Calculated properties

monoclinic Pt2Se4Te2W in Cm, #8
functional: rev-vdW-DF2
average W-site bond length (8 nearest neighbors): 2.724 angstrom

tetragonal CaNiO2 in P4/mmm, #123, at 12 GPa
functional: SCAN
magnetic moment per atom: 0.03 μB per atom

La2Pd2Au3 in C2/m, -0.75% biaxial strain in the (010) plane
functional: DFT-r2SCAN
longest Au–X distance (X = first-shell neighbor): 3.308 angstrom
strain along the (010) plane normal: 1.004 %

triclinic C18H10F3NO6S4 in P-1, #2, at 2 GPa
functional: rVV10
longest F–X distance (X = first-shell neighbor): 1.368 angstrom
relative change in volume ΔV/V_0: -9.340 %

trigonal Cl6CrInSn in P3, #143, shear strain of +3% between the [1-100] and [11-20] directions
functional: PBEsol+DMFT
maximum long-time d-shell magnetic moment in the paramagnetic phase: 3.034 Bohr magnetons
largest instantaneous d-electron local moment: 3.194 Bohr magnetons

cubic NSiY3 in Pm-3m, #221
functional: DFT-PBEsol
G_VRH: 68.62 GPa
Young's modulus (Voigt–Reuss–Hill average): 168.4 GPa
elastic stiffness coefficient c11: 221.0 GPa
elastic stiffness coefficient c12: 43.80 GPa
elastic stiffness coefficient c44: 57.79 GPa
ν_H: 0.227

tetragonal MoNb7 in P4/mmm, #123
functional: DFT-PBEsol
remark: without LO-TO splitting
maximum zone-center phonon frequency (no LO-TO splitting): 231 cm-1

Zr3S2Se2Te2 in P3m1, P3m1 order with 17% unlike pairs
functional: rev-vdW-DF2
heat of formation: -1.32 eV per atom

Mo5Pt4Mn in P4/mmm
functional: MACE-MPA-0 (machine-learned potential)
min. optical phonon freq. at Γ (imag. as negative): 43.56 cm-1

rhombohedral Mg5Se3Te4Zn2 in R3m, #160
functional: PET-OMAD-S (machine-learned potential)
G_VRH: 14.11 GPa
Young's modulus (Voigt–Reuss–Hill average): 38.07 GPa
elastic stiffness coefficient c11: 66.04 GPa
elastic stiffness coefficient c12: 33.42 GPa
elastic stiffness coefficient c13: 26.63 GPa
elastic stiffness coefficient c33: 72.60 GPa

tetragonal Fe2HfO9Sr3 in P4/mmm, #123
functional: DFT (LDA)
DOS near E_F (about ±0.4 eV): 0.226 states/eV per atom
degree of spin polarisation around E_F: -36.21 %
maximum spin magnetic moment on a single atom: 2.755 Bohr magnetons

monoclinic ordered Ge0.75Si0.25 in P21/m, #11, (001) biaxial strain, ε_∥ = +2%, ε_⊥ = 0
functional: MS2
calculated E_g: 0.29 eV

tetragonal BeCa3N2O in P4/mmm, #123
functional: DFT-r2SCAN
calculated minimum direct band gap: 1.808 eV

monoclinic Bi2CuS4 in C2/m, #12
functional: DFT-HSE06
volume per atom: 22.9 A^3/atom

rhombohedral B2CaSe6Y in R-3, #148
functional: rSCAN
remark: doubtful: the average over energy may be far from the value at the Fermi level itself, and can even change the other way
DOS near E_F (about ±0.2 eV): 0.705 states/eV per atom

rhombohedral O12OsSb6 in R-3, #148
functional: r2SCAN+D3(BJ)
DOS near E_F (about ±0.4 eV): 0.321 states/eV per atom

rhombohedral Br12CrCs4Ge in R-3m, #166, +1.5% strain applied along the [0001] axis
functional: DFT-PBEsol
average strain perpendicular to the loading direction: -0.292 %

GaVO4 in Pnc2
functional: DFT-PBEsol
remark: doubtful
electron band mass: 1.98 m_0

monoclinic C13H10N4Te5 in C2, #5
functional: r2SCAN+D3(BJ)
directional harmonic mean hole mass ⟨1/m_h*⟩⁻¹: 1.222 m_0

orthorhombic BiGeSe2Y4 in Imma, #74, biaxially strained by -3% in the (001) plane
functional: DFT-r2SCAN
volume per atom: 25.1 A^3/atom

tetragonal B2Fe3 in P4/mbm, #127
functional: PBEsol+DMFT
maximum long-time d-shell magnetic moment in the paramagnetic phase: 1.122 Bohr magnetons
largest instantaneous d-electron local moment: 2.030 Bohr magnetons
m*/m_band: 2.725

trigonal Al2GaO6Sc in P-3m1, #164
functional: MACE-MPA-0 (machine-learned potential)
B_0: 193 GPa

trigonal Cl6IrLiRb in P-31m, #162
functional: DFT-PBEsol
heat of formation: -0.98 eV per atom

delafossite copper gallium oxide in R-3m, #166, shear strain of +3.38% between the [1-100] and [0001] directions
functional: SOGGA11
strain energy: 1.411 meV atom⁻¹
τ_shear: 1.072 GPa